r²SCAN run on Zr3Ru2Pd (space group P4/mmm) finished: permittivity at 633 nm (ε1) = -1.1, permittivity at 633 nm (ε2) = 19
r²SCAN run on Sc5Nb (space group Cmmm) finished: permittivity at 633 nm (ε1) = -4.1, permittivity at 633 nm (ε2) = 15
r²SCAN run on Sc11Ni4Al9 (space group Cmmm) finished: permittivity at 633 nm (ε1) = -0.41, permittivity at 633 nm (ε2) = 21
r²SCAN run on Y3Mg3Ir2Ag (space group P-62m) finished: permittivity at 633 nm (ε1) = -4.6, permittivity at 633 nm (ε2) = 18
r²SCAN run on Hf2AlN (space group R-3m) finished: permittivity at 633 nm (ε1) = 4.3, permittivity at 633 nm (ε2) = 22
r²SCAN run on V2Ni (space group Fmmm) finished: permittivity at 633 nm (ε1) = -6.8, permittivity at 633 nm (ε2) = 27
r²SCAN run on YAg6Al6 (space group Immm) finished: permittivity at 633 nm (ε1) = -9.0, permittivity at 633 nm (ε2) = 29
r²SCAN+rVV10 run on ScTe (space group P4/nmm) finished: permittivity at 633 nm (ε1) = 3.2, permittivity at 633 nm (ε2) = 4.2
r²SCAN run on YCu4In8 (space group I4/mmm) finished: permittivity at 633 nm (ε1) = -25, permittivity at 633 nm (ε2) = 35
r²SCAN run on Y3Cu4P4O2 (space group I4/mmm) finished: permittivity at 633 nm (ε1) = 12, permittivity at 633 nm (ε2) = 8.0
r²SCAN run on Sc2AuGa2 (space group P4/mbm) finished: permittivity at 633 nm (ε1) = 5.4, permittivity at 633 nm (ε2) = 20
r²SCAN+rVV10 run on Sn4Bi3 (space group R-3m) finished: permittivity at 633 nm (ε1) = -40, permittivity at 633 nm (ε2) = 10
r²SCAN run on Ti4N3 (space group Cmmm) finished: permittivity at 633 nm (ε1) = -5.8, permittivity at 633 nm (ε2) = 24
r²SCAN run on La4YMg2 (space group R-3m) finished: permittivity at 633 nm (ε1) = -12, permittivity at 633 nm (ε2) = 21
r²SCAN run on CuGa2Al6 (space group Immm) finished: permittivity at 633 nm (ε1) = 27, permittivity at 633 nm (ε2) = 35
r²SCAN run on Sr2Ag3Sn4Ge (space group P-4m2) finished: permittivity at 633 nm (ε1) = -0.14, permittivity at 633 nm (ε2) = 15